Calculated properties

| Formula | Symmetry | Case | Theory | Remark | Result |
|---|---|---|---|---|---|
| monoclinic Cs2ClBr | C2/m, No. 12 | +1.6% biaxial (001) strain at constant perpendicular cell length | DFT (PBE) | - | average nearest-neighbour interatomic distance 3.609 angstrom; d_min(Br–first shell) 3.643 angstrom; distance from bromine to the furthest atom in its first coordination sphere 3.728 angstrom |
| Pb4SSeTe2 | - | sheet | rev-vdW-DF2 | - | average nearest-neighbour interatomic distance 2.939 angstrom; separation of the outermost nuclei along the surface normal 9.486 angstrom; cell parameter a 4.450 angstrom; mean radius of the first coordination shell around the lead site 3.007 angstrom |
| cubic MoCaSr2O6 | Fm-3m, No. 225 | fixed Ba2CaMoO6 cell | DFT (PBEsol) | - | average nearest-neighbour interatomic distance 2.164 angstrom; avg. NN distance at the Sr site (12 neighbors) 2.962 angstrom |
| orthorhombic ScB2N3 | Fmm2, No. 42 | fixed AlB2N3 cell | rev-vdW-DF2 | - | average nearest-neighbour interatomic distance 1.477 angstrom; avg. NN distance at the Sc site (3 neighbors) 1.867 angstrom |
| orthorhombic Co2MoTa | Cmmm, No. 65 | +3.6% [001]/[100] shear strain | DFT (PBEsol) | - | average nearest-neighbour interatomic distance 2.599 angstrom; d_min(Ta–first shell) 2.599 angstrom; distance from tantalum to the furthest atom in its first coordination sphere 2.693 angstrom |
| orthorhombic ZnHgSSe | Pmm2, No. 25 | fixed CdZnSSe cell | DFT (PBE) | - | average nearest-neighbour interatomic distance 2.456 angstrom; avg. NN distance at the Hg site (4 neighbors) 2.625 angstrom |
| monoclinic GeSi5N8 | Pm, No. 6 | under uniaxial strain of +3% in the [010] direction, other dimensions fixed | DFT (PBE) | - | average nearest-neighbour interatomic distance 1.760 angstrom; d_min(Si–first shell) 1.733 angstrom; distance from silicon to the furthest atom in its first coordination sphere 1.797 angstrom |
| trigonal In4Se3S | P3m1, No. 156 | +1.5% biaxial (0001) strain at constant perpendicular cell length | PBE+D3(BJ) | - | average nearest-neighbour interatomic distance 2.639 angstrom; d_min(Se–first shell) 2.659 angstrom; distance from selenium to the furthest atom in its first coordination sphere 2.662 angstrom |
| ReWS2Se2 | - | sheet | DFT (PBE) | - | average nearest-neighbour interatomic distance 2.442 angstrom; separation of the outermost nuclei along the surface normal 3.478 angstrom; cell parameter a 3.205 angstrom; lattice parameter b 5.650 angstrom; avg. NN distance at the W site (6 neighbors) 2.498 angstrom |
| orthorhombic LaCsSi4 | Pmmm, No. 47 | fixed RbLaSi4 cell | DFT (PBEsol) | - | average nearest-neighbour interatomic distance 2.680 angstrom; avg. NN distance at the Cs site (16 neighbors) 3.854 angstrom |
| BaPbN2C2S2Cl2 | Pm | -2.4% uniaxial strain along [010], other dimensions held | DFT (PBEsol) | - | average nearest-neighbour interatomic distance 1.949 angstrom; d_min(S–first shell) 1.620 angstrom; distance from sulfur to the furthest atom in its first coordination sphere 1.623 angstrom |
| Ca3PCl3 perovskite | - | +1.2% [110]/[001] shear strain | DFT (PBEsol) | - | average nearest-neighbour interatomic distance 2.813 angstrom; d_min(Cl–first shell) 2.813 angstrom; distance from chlorine to the furthest atom in its first coordination sphere 2.813 angstrom |
| WMoSe4 | P-3m1 | +1.5% biaxial strain in the (0001) plane, other dimensions held | PBE+D3(BJ) | - | average nearest-neighbour interatomic distance 2.540 angstrom; d_min(W–first shell) 2.543 angstrom; distance from tungsten to the furthest atom in its first coordination sphere 2.544 angstrom |
| hexagonal MoWTe4 | P-6m2, No. 187 | -1.5% biaxial (0001) strain at constant perpendicular cell length | rev-vdW-DF2 | - | average nearest-neighbour interatomic distance 2.724 angstrom; d_min(W–first shell) 2.728 angstrom; distance from tungsten to the furthest atom in its first coordination sphere 2.728 angstrom |
| Cd3Cu5O8 | Imm2 | on the lattice of Cd3Sn5O8 | PBE+D3(BJ) | - | average nearest-neighbour interatomic distance 1.979 angstrom; avg. NN distance at the Cu site (4 neighbors) 1.936 angstrom |
| hexagonal MoW3Se8 | P-6m2, No. 187 | +1% biaxial (0001) strain at constant perpendicular cell length | PBE+D3(BJ) | - | average nearest-neighbour interatomic distance 2.541 angstrom; d_min(Se–first shell) 2.535 angstrom; distance from selenium to the furthest atom in its first coordination sphere 2.543 angstrom |
| vanadium diselenide | - | sheet, fixed NbSe2 cell | DFT (PBE) | - | average nearest-neighbour interatomic distance 2.544 angstrom; separation of the outermost nuclei along the surface normal 3.132 angstrom; avg. NN distance at the V site (6 neighbors) 2.544 angstrom |
| tetragonal Hf2BiKO6 | P4/mmm, No. 123 | - | DFT (PBEsol) | doubtful | average nearest-neighbour interatomic distance 2.207 angstrom; c 8.215 angstrom; avg. NN distance at the Hf site (6 neighbors) 2.060 angstrom |
| orthorhombic SnMgH3 | Cmcm, No. 63 | fixed MgTiH3 cell | DFT (PBEsol) | - | average nearest-neighbour interatomic distance 1.795 angstrom; avg. NN distance at the Sn site (7 neighbors) 2.115 angstrom |
| trigonal Te | P3121 | - | DFT (PBE) | doubtful | average nearest-neighbour interatomic distance 2.885 angstrom |
| paraelectric SbSI | Pnma | +2.4% uniaxial strain along [010], other dimensions held | r²SCAN+D3(BJ) | - | average nearest-neighbour interatomic distance 2.685 angstrom; d_min(S–first shell) 2.469 angstrom; distance from sulfur to the furthest atom in its first coordination sphere 2.713 angstrom |
| tetragonal SiGe5N8 | I-4, No. 82 | +2% biaxial (001) strain at constant perpendicular cell length | DFT (PBE) | - | average nearest-neighbour interatomic distance 1.839 angstrom; d_min(Ge–first shell) 1.868 angstrom; distance from germanium to the furthest atom in its first coordination sphere 1.908 angstrom |
| trigonal HfAl2CdO6 | P-3m1, No. 164 | +3% biaxial (0001) strain at constant perpendicular cell length | DFT (PBE) | - | average nearest-neighbour interatomic distance 1.949 angstrom; d_min(Hf–first shell) 2.172 angstrom; distance from hafnium to the furthest atom in its first coordination sphere 2.321 angstrom |
| tetragonal CoNiSi2 | P4/mmm, No. 123 | fixed IrCoSi2 cell | DFT (PBE) | - | average nearest-neighbour interatomic distance 2.492 angstrom; avg. NN distance at the Ni site (14 neighbors) 2.682 angstrom |
| tetrataenite (FeNi) | - | +1% biaxial (001) strain at constant perpendicular cell length | DFT (PBE) | - | average nearest-neighbour interatomic distance 2.539 angstrom; d_min(Ni–first shell) 2.539 angstrom; distance from nickel to the furthest atom in its first coordination sphere 2.543 angstrom |
| rhombohedral Zn2Mg3O5 | R-3m, No. 166 | +1.12% [1-100]/[11-20] shear strain | DFT (PBEsol) | - | average nearest-neighbour interatomic distance 2.107 angstrom; d_min(Mg–first shell) 2.093 angstrom; distance from magnesium to the furthest atom in its first coordination sphere 2.123 angstrom |
| monoclinic Mo3Ti3Hf2N8 | Pm, No. 6 | under uniaxial strain of +1.5% in the [001] direction, other dimensions fixed | DFT (PBE) | - | average nearest-neighbour interatomic distance 2.124 angstrom; d_min(N–first shell) 2.087 angstrom; distance from nitrogen to the furthest atom in its first coordination sphere 2.639 angstrom |
| monoclinic Sn2In3CuAg2 | Pm, No. 6 | +2.25% [010]/[100] shear strain | DFT (PBE) | - | average nearest-neighbour interatomic distance 2.757 angstrom; d_min(Ag–first shell) 2.815 angstrom; distance from silver to the furthest atom in its first coordination sphere 3.282 angstrom |
| Ba2PbSn3O9 | P4/mmm | +3.6% shear strain between [100] and [001] | DFT (PBE) | - | average nearest-neighbour interatomic distance 2.239 angstrom; d_min(Ba–first shell) 2.906 angstrom; distance from barium to the furthest atom in its first coordination sphere 3.005 angstrom |
| monoclinic GeSiO4 | P2, No. 3 | fixed SnSiO4 cell | DFT (PBE) | - | average nearest-neighbour interatomic distance 1.676 angstrom; avg. NN distance at the Ge site (4 neighbors) 1.765 angstrom |
| tetragonal FeMn | P4/mmm, No. 123 | under uniaxial strain of +2.4% in the [001] direction, other dimensions fixed | DFT (PBEsol) | doubtful | average nearest-neighbour interatomic distance 2.423 angstrom; d_min(Fe–first shell) 2.423 angstrom; distance from iron to the furthest atom in its first coordination sphere 2.455 angstrom |
| orthorhombic ZnCd2STe2 | Imm2, No. 44 | +2% biaxial (001) strain at constant perpendicular cell length | DFT-LDA | - | average nearest-neighbour interatomic distance 2.596 angstrom; d_min(Cd–first shell) 2.565 angstrom; distance from cadmium to the furthest atom in its first coordination sphere 2.768 angstrom |